DFT results

Within RPBE//rev-vdW-DF2, acac* on Al-terminated NiAl(100) (1.0 nm² cell, acac: acetylacetonate) (remark: not checked against measurements) is found to have a mean formation energy per adsorbate (1.0 per nm², against CH4(g), H2O(g) and H2(g)) of 3.96 eV, a mean formation energy per adsorbate (2.0 per nm², against CH4(g), H2O(g) and H2(g)) of 4.20 eV, a mean formation energy per adsorbate (3.0 per nm², against CH4(g), H2O(g) and H2(g)) of 4.42 eV and a mean formation energy per adsorbate (4.0 per nm², against CH4(g), H2O(g) and H2(g)) of 5.59 eV.
Within r2SCAN+rVV10//rev-vdW-DF2, Cl adatoms on Al/Cu-terminated η2-CuAl(001), axes b < c < a (1.23 nm² cell) (remark: not checked against measurements; the surface itself rearranges) is found to have a mean formation energy per adsorbate (8.1 per nm², against Cl2(g)) of -2.41 eV and a mean formation energy per adsorbate (9.7 per nm², against Cl2(g)) of -2.27 eV.